When the (010) surface of orthorhombic AgTlSe (space group No. 62) (7.0 Å film) is calculated with DFT (PBE), the CBM depth below vacuum is 3.61 eV.

We ran DFT (PBEsol) on the (112̄0) surface of trigonal Zn₄S₃Se (space group No. 156) (3.8 Å film) and found that its specific surface energy is 0.37 J/m².

When a neutral As vacancy in FeAsS (space group P21/c) (36-atom cell, from the pure elements) is calculated with DFT (PBEsol), the formation energy E_f is 3.17 eV.

When cubic TaTi (space group No. 221) is calculated with rev-vdW-DF2, the N(E) within ~0.2 eV of E_F is 2.057 states/eV per atom and the mean magnitude of the group velocity on the Fermi surface is 3.628 10⁵ m/s.

When an atomically thin sheet of monoclinic BiSbTe₃ (space group No. 10) (2 layers) is calculated with PBE+D3(BJ), the average nearest-neighbour interatomic distance is 3.038 Å, the z_max − z_min of the atomic positions is 17.59 Å and the mean spacing of neighbouring layers is 10.09 Å.

We ran MACE-MPA-0 (machine-learned potential) on orthorhombic ZrVCo₂Si₂ (space group No. 31) and found that its ΔE_f is -0.71 eV per atom.

When an atomically thin sheet of orthorhombic NiTiO₂Br₂ (space group No. 25) (1 layer) is calculated with LDA+U, the total magnetic moment per atom is 0.33 Bohr magnetons per atom.

When the (110) surface of tetragonal PbBi (space group No. 123) (7.5 Å film) is calculated with DFT (r2SCAN) (remark: doubtful: the k-mesh, or the interpolation on it, may be too coarse), the N(E) within ~0.2 eV of E_F is 0.542 states/eV per atom.

We ran DFT (PBEsol) on the Sc_{Zr} defect in cubic HfZrMo₄ (space group No. 216) (1 in 4) and found that its lattice constant a is 7.508 Å, its mean dopant-site bond length (CN = 16) is 3.145 Å and its relative change in volume per atom is -0.148 %.

When the N_{O} defect (next to 1 Hf and 1 Ti) in trigonal HfGeTi₂O₈ (space group No. 143) (4.17% N) is calculated with vdW-DF-C09 (remark: doubtful: the run may have ended in a false, metastable or unconverged electronic or spin state), the calculated energy gap between occupied and unoccupied states is 0.000 eV.

We ran DFT (PBEsol) on the (111) surface of cubic Zr₃Cd (space group No. 221) (7.6 Å film) and found that its N(E) within ~0.2 eV of E_F is 1.512 states/eV per atom.

We ran optB86b-vdW on the (0001) surface of α-Fe2O3 (space group R-3c) (8.8 Å film) and found that its N(E) within ~0.2 eV of E_F is 1.134 states/eV per atom, its spin polarisation near the Fermi level is -48.56 % and its largest single-site spin moment (m_max) is 3.345 Bohr magnetons.

When a sheet of α-PtO2 (space group P-3m1) (4 layers) is calculated with PET-MAD-S 1.6+D3(BJ) (machine-learned potential), the energy of cleavage is 0.45 J/m².

When a neutral Hf vacancy (site 1 of 2) in Hf2ZrTiN4 (space group R3m) (32-atom cell) is calculated with DFT (PBEsol), the mean radial displacement of the defect's first coordination shell (positive outward) is 0.077 Å and the greatest distance moved by any host atom is 0.111 Å.

We ran DFT (PBEsol) on the (100) surface of tetragonal Sc₃Pb (space group No. 139) (6.5 Å film) and found that its WF is 3.50 eV.

We ran PET-MAD-S 1.6 (machine-learned potential) on the (110) surface of cubic AlSb (space group No. 216) (10.9 Å film) and found that its specific surface energy is 0.67 J/m².

When a (001)-oriented film of Sr₂FeO₄ (about 12 Å thick (on the ordered crystal's own axes)) is calculated with DFT (PBE), the total magnetic moment per atom is 0.48 Bohr magnetons per atom.

We ran DFT (r2SCAN) on the (110) surface of rock-salt TiN (9.0 Å film) and found that its N(E) within ~0.2 eV of E_F is 0.371 states/eV per atom.

We ran DFT (LDA) on monoclinic Sn₂HfGeN₄ (space group No. 8) and found that its density is 7.652 g/cm^3, its average nearest-neighbour interatomic distance is 1.962 Å, its mean bond length at the Ge site for 4-fold coordination is 1.861 Å and its mean bond length at the Hf site for 4-fold coordination is 2.040 Å.

When monoclinic WP₂ (space group No. 12) is calculated with DFT (PBEsol), the closest atom–atom distance is 2.192 Å.

When an atomically thin sheet of monoclinic TiVS₄ (space group No. 10) (1 layer) is calculated with PBE+D3(BJ), the average nearest-neighbour interatomic distance is 2.365 Å, the z_max − z_min of the atomic positions is 2.944 Å, the lattice constant a is 3.247 Å and the b-axis length is 5.628 Å.

When tetragonal Zn₄La₂C₂AsP (space group No. 99) is calculated with DFT (PBE), the enthalpy of mixing ΔH_mix from the P4mm end members Zn₂LaCP and Zn₂LaCAs is 2.825 meV/atom.

We ran DFT (PBEsol) on the (112̄0) surface of rhombohedral FePdSi₄ (space group No. 166) (5.6 Å film) and found that its specific surface energy is 1.58 J/m².

We ran DFT (LDA) on the (10-10) surface of Sn3SSe2 (space group P-3m1) (10.8 Å film) (remark: doubtful: it includes the strain energy of another functional's geometry) and found that its specific surface energy is 0.49 J/m².

When tetragonal Li₂CaSi (space group No. 123) is calculated with SevenNet-l3i5 (machine-learned potential), the ΔE_f is -0.09 eV per atom.

We ran DFT (PBEsol) on the Rb_{Ca} defect (site 1 of 2) in monoclinic Ca₂ZnGe₃H₂ (space group No. 6) (1 in 8) and found that its N(E) within ~0.4 eV of E_F is 0.114 states/eV per atom.

When the P_{N} defect (next to 3 Hf and 3 Ti) in trigonal Ti₂HfCN₂ (space group No. 156) (25% P) is calculated with DFT (PBE), the N(E) within ~0.4 eV of E_F is 0.334 states/eV per atom.

We ran rev-vdW-DF2 on Sc2Ge2Te5 (space group P-3m1) and found that its C13 is 18.35 GPa, its C33 is 51.83 GPa, its C44 is 18.14 GPa and its Poisson's ratio ν_H in the Hill approximation is 0.238.

We ran DFT (PBE) on the N_{O} defect (site 3 of 4) in monoclinic LiScBi₂O₇ (space group No. 5) (14.3% N) (remark: doubtful) and found that its lattice constant a is 7.141 Å, its b-axis length is 8.372 Å and its relative change in volume per atom is 3.924 %.

Experimentally, bulk Bi2O3 (β, tetragonal, P-421c) has a band gap of 2.58 eV. We ran HSE06@PBE on the (010) surface of alpha-Bi₂O₃ (4.0 Å film) and found that its calculated smallest direct gap is 4.285 eV.

When the (100) surface of GaAl4P5 (space group I-4) (4.3 Å film) is calculated with DFT (PBEsol), the VBM depth below vacuum is 5.78 eV.

When the (100) surface of orthorhombic InGaAlSb₃ (space group No. 44) (11.1 Å film) is calculated with hybrid DFT (HSE06), the calculated electronic band gap is 1.07 eV.